First-principles data

Compound; Space group; Method; Result
Ag2La2Mg; P4/mbm; DFT (r2SCAN); volume per atom 27.8 Å³ per atom
Mg3Rh2PdSn3; P-62m; DFT (r2SCAN); "dNN(Mg–Pd) 2.66 Å; dNN(Mg–Rh) 2.72 Å; dNN(Pd–Sn) 2.83 Å"
Br6HgLi2Pb; R3; r2SCAN+rVV10; "me* (DOS) 5.8 m_e; Nc at room temperature 3.5e+20 cm^-3; CB1–CB2 separation 1.76 eV; mh 2.1 m_e; effective hole mass for density of states calculations 7.5 m_e; effective density of states at the valence band edge at room temperature 5.1e+20 cm^-3"
K3Li2PtF9; P-3m1; hybrid DFT (HSE06); calculated band gap 4.78 eV